Simulation summary

| Crystal | System | Functional | Remark | Result |
|---|---|---|---|---|
| H2F3⁻-mediated Si–O bond scission in the SiO2 model cluster Si(OH)F2-OSi(OH)3 in water | with 3 extra explicit water molecules and 1 M etchant, via an associative route | ωB97M-V/SMD//B3LYP-D4 | this method missed its lab check | ΔG‡ at 25 °C (maximum rise in G from the reactants or any prior minimum) 27.8 kJ mol⁻¹; log10 k (Eyring, per bond, k in s⁻¹, 25 °C, 1 M etchant) 7.9 |
| aqueous cleavage of the Si-C bond of SiF3-C2H5 (a cluster model of a low-k film, as made or after a plasma) by water | 3 additional explicit water molecules, pure water, associative pathway, not the lowest one found | DLPNO-CCSD(T)/CBS//B3LYP-D4 plus ωB97M-V/SMD solvation | this method missed its lab check | ΔG‡ at 25 °C (maximum rise in G from the reactants or any prior minimum) 161.8 kJ mol⁻¹ |
| hydrolytic cleavage of the niobium–oxygen bond of the Nb2O5 model compound NbO(OH)2-ONbO(OH)2 by H2O in an aqueous medium | hydrolyzed in pure water, 3 more waters included explicitly | PBE0-D3(BJ)/SMD//B3LYP-D4 | this method missed its lab check; the metal has fewer neighbors than in many solids, so may react far more easily than its film; the metal may hold too few waters; ωB97M-V's barriers on metals are below measured ones; forms with a further bridge, which can be much lower, were left out | ΔG‡ at 25 °C (maximum rise in G from the reactants or any prior minimum) 33.5 kJ mol⁻¹; log₁₀(k_TST/s⁻¹) per bond (pure H₂O, 25 °C) 6.9 |
| the aqueous cleavage of the Hf-O bond of Hf(OH)3-OHf(OH)3 (a cluster model of HfO2) by H3PO4 | 2 further explicit waters, etchant at 1 mol/L, a path on which the metal first binds the new group | r²SCAN-D4/SMD//B3LYP-D4 | this method missed its lab check; the metal has fewer neighbors than in many solids, so may react far more easily than its film; the metal may hold too few waters; ωB97M-V's barriers on metals are below measured ones; forms with a further bridge, which can be much lower, were left out | ΔG‡ at 25 °C (maximum rise in G from the reactants or any prior minimum) 46.5 kJ mol⁻¹; log10 k (Eyring, per bond, k in s⁻¹, 25 °C, 1 M etchant) 4.7 |
| hydrolysis of Si(OH)3–OSi(OH)2F (a cluster mimicking SiO2) at the Si–O bond promoted by H3PO4(aq) | extra explicit waters: 3, etchant: 1 M, mechanism: associative, path: alternative to the lowest found | PBE0-D3(BJ)/SMD//B3LYP-D4 | this method missed its lab check | ΔG‡ at 25 °C (maximum rise in G from the reactants or any prior minimum) 72.9 kJ mol⁻¹ |
| the aqueous cleavage of the Ge-Si bond of Ge(SiH3)(OH)2-SiH3 (a cluster model of SiGe) by water | 6 further explicit waters, in pure water, direct path with no adduct | LC-ωPBE-D3(BJ)/SMD//B3LYP-D4 | this method missed its lab check; ωB97M-V's barriers for Ge and SiGe are far above those from measured etch rates | ΔG‡ at 25 °C (maximum rise in G from the reactants or any prior minimum) 160.8 kJ mol⁻¹; log₁₀(k_TST/s⁻¹) per bond (pure H₂O, 25 °C) -15.4 |
| breaking of the Si-N bond by H2PO4⁻(aq) in SiN_x modeled as the cluster Si(NH2)(OH)2-NH2 | extra explicit waters: 3, etchant: 1 M, mechanism: associative, path: alternative to the lowest found | LC-ωPBE-D3(BJ)/SMD//B3LYP-D4 | this method missed its lab check; ωB97M-V's Si-N barriers are far below those from measured etch rates | ΔG‡ at 25 °C (maximum rise in G from the reactants or any prior minimum) 27.7 kJ mol⁻¹ |
| the aqueous cleavage of the Mo-O bond of MoO2(OH)-OMoO2OH (a cluster model of MoO3) by water | 6 further explicit waters, in pure water, hydrolysis | ωB97M-V/C-PCM//B3LYP-D4 | this method missed its lab check; the metal has fewer neighbors than in many solids, so may react far more easily than its film; the metal may hold too few waters; ωB97M-V's barriers on metals are below measured ones; forms with a further bridge, which can be much lower, were left out | ΔG‡ at 25 °C (maximum rise in G from the reactants or any prior minimum) 31.7 kJ mol⁻¹; log₁₀(k_TST/s⁻¹) per bond (pure H₂O, 25 °C) 7.2 |
| the aqueous cleavage of the Si-O bond of SiF-O at a corner of the cage Si4O6, whose other corners bear H (a cluster model of SiO2) by water (helped by H3PO4) | 3 further explicit waters, etchant at 1 mol/L, an alternative to the lowest path found, associative path | ωB97M-V/C-PCM//B3LYP-D4 | this method missed its lab check | ΔG‡ at 25 °C (maximum rise in G from the reactants or any prior minimum) 51.6 kJ mol⁻¹ |
| splitting of Ge(OH)3-OSiH3 (model cluster for the oxide of SiGe) at its Ge–O bond with OH⁻ as the etchant in aqueous medium | with 4 extra explicit water molecules and 1 M etchant, via an associative route | r²SCAN-D4/SMD//B3LYP-D4 | this method missed its lab check | ΔG‡ at 25 °C (maximum rise in G from the reactants or any prior minimum) 24.9 kJ mol⁻¹; log10 k (Eyring, per bond, k in s⁻¹, 25 °C, 1 M etchant) 8.4 |
| Si–H oxidation in Si(SiH3)(OH)2–H (Si cluster model) by H2SO5(aq) | 3 more explicit waters, c(etchant) = 1 mol/L, etchant preassembled, oxidation in multiple steps | r²SCAN-D4/SMD//B3LYP-D4 | this method missed its lab check | ΔG‡ at 25 °C (maximum rise in G from the reactants or any prior minimum) 49.8 kJ mol⁻¹; common logarithm of the transition-state theory (TST) rate per bond per second with 1 molar pre-associated etchant at 25 °C 4.1 |
| aqueous-phase Si-N cleavage by HF + HCl in Si(NH2)2(OH)-N(SiH3)2 (SiN cluster model) | 1 M pre-complexed etchant, +3 explicit H2O, associative route | PBE0-D3(BJ)/SMD//B3LYP-D4 | this method missed its lab check; probably overstates the barrier, as another protonated group would leave first; ωB97M-V's Si-N barriers are far below those from measured etch rates | ΔG‡ at 25 °C (maximum rise in G from the reactants or any prior minimum) 53.5 kJ mol⁻¹; common logarithm of the transition-state theory (TST) rate per bond per second with 1 molar pre-associated etchant at 25 °C 3.4 |